Calculated properties

r2SCAN-D4//ωB97X-D3(BJ) run on gaseous W(CO)3, name: tricarbonyltungsten (remark: not checked against measurements) finished: vertical ionization energy = 8.20 eV, adiabatic ionization energy = 8.20 eV, vertical electron affinity = 1.83 eV, adiabatic electron affinity = 1.90 eV, anion vertical detachment energy = 1.94 eV